| Crystal | Space group | Functional | Remark | Result | experimental value |
|---|---|---|---|---|---|
| strontium aluminum sulfide (SrAl2S4) | I422 | GGA-PBEsol | - | Voigt–Reuss–Hill shear modulus 24.99 GPa; polycrystalline Young's modulus (Hill) 62.04 GPa; elastic constant C11 61.65 GPa; elastic constant C12 22.24 GPa; elastic constant C13 20.12 GPa | - |
| platinum aluminum silicide (PtAl4Si) | P4/mmm | PET-OMat-S (machine-learned potential) | - | Voigt–Reuss–Hill shear modulus 37.50 GPa; polycrystalline Young's modulus (Hill) 98.97 GPa; elastic constant C11 151.8 GPa; elastic constant C12 65.74 GPa; elastic constant C13 69.62 GPa; elastic constant C33 115.3 GPa | - |
| barium silver phosphide (BaAgP) | P-6m2 | PET-OMAD-S (machine-learned potential) | - | Voigt–Reuss–Hill shear modulus 27.74 GPa; polycrystalline Young's modulus (Hill) 70.72 GPa; elastic constant C11 108.2 GPa; elastic constant C12 40.00 GPa; elastic constant C13 27.36 GPa; elastic constant C33 75.76 GPa | - |
| Ag2Cu3 intermetallic | C2/m | EAM (force field) | - | Voigt–Reuss–Hill shear modulus 20.63 GPa; polycrystalline Young's modulus (Hill) 58.27 GPa; νH 0.412; speed of sound (longitudinal, polycrystalline) 3.848 km/s; speed of sound (shear waves, polycrystal) 1.485 km/s; Debye characteristic temperature from elastic data 205.9 K | - |
| PbTiTeO6 | P312 | SevenNet-0 (machine-learned potential) | - | Voigt–Reuss–Hill shear modulus 35.81 GPa; polycrystalline Young's modulus (Hill) 94.14 GPa; elastic constant C11 179.3 GPa; elastic constant C12 89.62 GPa; elastic constant C13 49.56 GPa; elastic constant C33 90.46 GPa | - |
| RbBiSTe | R3m | PET-OMat-S+D3(BJ) (machine-learned potential) | - | Voigt–Reuss–Hill shear modulus 18.51 GPa; polycrystalline Young's modulus (Hill) 46.79 GPa; elastic constant C11 59.69 GPa; elastic constant C12 17.09 GPa; elastic constant C13 22.41 GPa; elastic constant C33 53.68 GPa | - |
| HfPt5 | Cmmm | SevenNet-0 (machine-learned potential) | - | Voigt–Reuss–Hill shear modulus 30.28 GPa; polycrystalline Young's modulus (Hill) 86.50 GPa; νH 0.428; speed of sound (longitudinal, polycrystalline) 3.511 km/s; speed of sound (shear waves, polycrystal) 1.244 km/s; Debye characteristic temperature from elastic data 165.9 K | - |
| InAl2P2As | I-4m2 | PET-OMat-S (machine-learned potential) | - | Voigt–Reuss–Hill shear modulus 38.31 GPa; polycrystalline Young's modulus (Hill) 97.10 GPa; elastic constant C11 128.9 GPa; elastic constant C12 28.58 GPa; elastic constant C13 52.06 GPa; elastic constant C33 102.3 GPa | - |
| BaHfAs2O8 | P-3 | GGA-PBEsol | - | Voigt–Reuss–Hill shear modulus 28.24 GPa; polycrystalline Young's modulus (Hill) 66.06 GPa; elastic constant C11 63.76 GPa; elastic constant C12 0.15 GPa; elastic constant C13 28.47 GPa | - |
| hafnium nickel silicide (Hf2NiSi2) | Immm | SevenNet-0 (machine-learned potential) | - | Voigt–Reuss–Hill shear modulus 57.95 GPa; polycrystalline Young's modulus (Hill) 155.7 GPa; νH 0.343; speed of sound (longitudinal, polycrystalline) 4.922 km/s; speed of sound (shear waves, polycrystal) 2.406 km/s; Debye characteristic temperature from elastic data 321.7 K | - |
| AgBO2 | C2/m | MACE-MPA-0 (machine-learned potential) | - | Voigt–Reuss–Hill shear modulus 20.89 GPa; polycrystalline Young's modulus (Hill) 55.49 GPa; νH 0.328; speed of sound (longitudinal, polycrystalline) 4.179 km/s; speed of sound (shear waves, polycrystal) 2.113 km/s; Debye characteristic temperature from elastic data 297.1 K | - |
| NbV3Au3 | P6mm | PET-OMat-S (machine-learned potential) | not the ground state | Voigt–Reuss–Hill shear modulus 54.39 GPa; polycrystalline Young's modulus (Hill) 144.2 GPa; frequency of the highest optical mode at Γ in the computed cell 302.4 cm⁻¹; νH 0.325; speed of sound (longitudinal, polycrystalline) 4.237 km/s; speed of sound (shear waves, polycrystal) 2.156 km/s | - |
| SrAu2Zn2 intermetallic | I4/mmm | MACE-MPA-0 (machine-learned potential) | - | Voigt–Reuss–Hill shear modulus 15.05 GPa; polycrystalline Young's modulus (Hill) 41.53 GPa; elastic constant C11 70.03 GPa; elastic constant C12 44.00 GPa; elastic constant C13 54.68 GPa; elastic constant C33 80.85 GPa | - |
| Pb2Si3Ge3 | Cm | PET-OMAD-S (machine-learned potential) | - | Voigt–Reuss–Hill shear modulus 25.85 GPa; polycrystalline Young's modulus (Hill) 66.99 GPa; frequency of the highest optical mode at Γ in the computed cell 381.8 cm⁻¹; ΔE_mix vs. C2/m PbSi3 and C2/m PbGe3 11.19 meV per atom; νH 0.296; speed of sound (longitudinal, polycrystalline) 3.907 km/s | - |
| rubidium sodium telluride (RbNaTe) | P4/nmm | GGA-PBEsol | - | Voigt–Reuss–Hill shear modulus 9.05 GPa; polycrystalline Young's modulus (Hill) 23.12 GPa; elastic constant C11 32.08 GPa; elastic constant C12 6.32 GPa; elastic constant C13 13.23 GPa | - |
| Ba4Hg2BiAsSb2 | Pm | PET-OMAD-S (machine-learned potential) | - | Voigt–Reuss–Hill shear modulus 11.56 GPa; polycrystalline Young's modulus (Hill) 30.65 GPa; frequency of the highest optical mode at Γ in the computed cell 155.9 cm⁻¹; νH 0.326; speed of sound (longitudinal, polycrystalline) 2.541 km/s; speed of sound (shear waves, polycrystal) 1.292 km/s | - |
| delta′-NbN | P63/mmc | PET-OMAD-S (machine-learned potential) | - | Voigt–Reuss–Hill shear modulus 171.7 GPa; polycrystalline Young's modulus (Hill) 431.1 GPa; elastic constant C11 505.0 GPa; elastic constant C12 194.7 GPa; elastic constant C13 178.6 GPa; elastic constant C33 535.1 GPa | NbN (hexagonal): Young's modulus 480 GPa; NbN (phase not stated): shear modulus 156 GPa (isotropic average) |
| strontium magnesium silicide (SrMgSi) | P4_2/mmc | SevenNet-0 (machine-learned potential) | - | Voigt–Reuss–Hill shear modulus 12.26 GPa; polycrystalline Young's modulus (Hill) 33.54 GPa; elastic constant C11 73.11 GPa; elastic constant C12 32.04 GPa; elastic constant C13 24.74 GPa; elastic constant C33 70.96 GPa | - |
| LaYCo intermetallic | Immm | HSE | - | Voigt–Reuss–Hill shear modulus 18.30 GPa; polycrystalline Young's modulus (Hill) 48.04 GPa; νH 0.312; speed of sound (longitudinal, polycrystalline) 3.324 km/s; speed of sound (shear waves, polycrystal) 1.737 km/s; Debye characteristic temperature from elastic data 194.9 K | - |
| Al2Se2S | Cm | PET-MAD-S 1.6+D3(BJ) (machine-learned potential) | - | Voigt–Reuss–Hill shear modulus 24.75 GPa; polycrystalline Young's modulus (Hill) 62.80 GPa; frequency of the highest optical mode at Γ in the computed cell 501.3 cm⁻¹; ΔE_mix vs. P3m1 Al2Se3 and P3m1 Al2S3 6.769 meV per atom; νH 0.269 | - |
| delafossite CuInO2 | - | GGA-PBEsol | - | Voigt–Reuss–Hill shear modulus 36.67 GPa; polycrystalline Young's modulus (Hill) 100.8 GPa; frequency of the highest optical mode at Γ in the computed cell 655.7 cm⁻¹; νH 0.375; speed of sound (longitudinal, polycrystalline) 5.361 km/s; speed of sound (shear waves, polycrystal) 2.397 km/s | - |
| HfNb4 | R-3m | PET-OMAD-S (machine-learned potential) | - | Voigt–Reuss–Hill shear modulus 16.61 GPa; polycrystalline Young's modulus (Hill) 47.81 GPa; elastic constant C11 151.9 GPa; elastic constant C12 124.9 GPa; elastic constant C13 120.0 GPa; elastic constant C33 154.4 GPa | - |
| gold indium telluride (AuInTe2) | P1 | SevenNet-0+D3(BJ) (machine-learned potential) | - | Voigt–Reuss–Hill shear modulus 6.86 GPa; polycrystalline Young's modulus (Hill) 19.25 GPa; frequency of the highest optical mode at Γ in the computed cell 161.1 cm⁻¹; νH 0.403 | - |
| CdSnSeO6 | P312 | MACE-MPA-0 (machine-learned potential) | - | Voigt–Reuss–Hill shear modulus 41.62 GPa; polycrystalline Young's modulus (Hill) 110.7 GPa; elastic constant C11 226.8 GPa; elastic constant C12 118.8 GPa; elastic constant C13 56.98 GPa; elastic constant C33 125.5 GPa | - |
| IrPtAl4 intermetallic | C2/m | MACE-MPA-0 (machine-learned potential) | - | Voigt–Reuss–Hill shear modulus 63.47 GPa; polycrystalline Young's modulus (Hill) 170.2 GPa; νH 0.340; speed of sound (longitudinal, polycrystalline) 5.285 km/s; speed of sound (shear waves, polycrystal) 2.600 km/s; Debye characteristic temperature from elastic data 355.6 K | - |
| ZrSiC2 | R3m | SevenNet-0 (machine-learned potential) | doubtful: the cell is unstable against strain in DFT | Voigt–Reuss–Hill shear modulus 55.73 GPa; polycrystalline Young's modulus (Hill) 151.2 GPa; elastic constant C11 294.6 GPa; elastic constant C12 132.6 GPa; elastic constant C13 115.4 GPa; elastic constant C33 266.8 GPa | - |
| cadmium mercury zinc telluride (Cd2Hg2ZnTe5) | R3m | GGA-PBEsol | - | Voigt–Reuss–Hill shear modulus 15.06 GPa; polycrystalline Young's modulus (Hill) 40.44 GPa; elastic constant C11 65.94 GPa; elastic constant C12 32.44 GPa; elastic constant C13 28.73 GPa; elastic constant C33 72.78 GPa | - |
| Cd2HgZn3Se6 | P3m1 | PET-OMat-S (machine-learned potential) | - | Voigt–Reuss–Hill shear modulus 19.66 GPa; polycrystalline Young's modulus (Hill) 51.87 GPa; elastic constant C11 72.93 GPa; elastic constant C12 36.41 GPa; elastic constant C13 30.05 GPa; elastic constant C33 92.37 GPa | - |
| calcium vanadium manganese phosphide (CaVMnP2) | I-4m2 | MACE-MPA-0 (machine-learned potential) | doubtful: it relaxed to a cell whose proportions differ from the given one's by over 8% | Voigt–Reuss–Hill shear modulus 28.69 GPa; polycrystalline Young's modulus (Hill) 72.89 GPa; elastic constant C11 113.7 GPa; elastic constant C12 50.80 GPa; elastic constant C13 37.99 GPa; elastic constant C33 49.12 GPa | - |
| Y2AgGa intermetallic | Amm2 | MACE-MPA-0 (machine-learned potential) | - | Voigt–Reuss–Hill shear modulus 18.24 GPa; polycrystalline Young's modulus (Hill) 49.09 GPa; νH 0.346; speed of sound (longitudinal, polycrystalline) 3.584 km/s; speed of sound (shear waves, polycrystal) 1.741 km/s; Debye characteristic temperature from elastic data 200.5 K | - |
| Sn4S5Se3 | Pm | rVV10 | - | Voigt–Reuss–Hill shear modulus 18.95 GPa; polycrystalline Young's modulus (Hill) 48.16 GPa; νH 0.271 | - |
| SnZn3Se2Te2 | Amm2 | PET-OMAD-S (machine-learned potential) | - | Voigt–Reuss–Hill shear modulus 21.13 GPa; polycrystalline Young's modulus (Hill) 54.92 GPa; νH 0.300; speed of sound (longitudinal, polycrystalline) 3.610 km/s; speed of sound (shear waves, polycrystal) 1.931 km/s; Debye characteristic temperature from elastic data 214.9 K | - |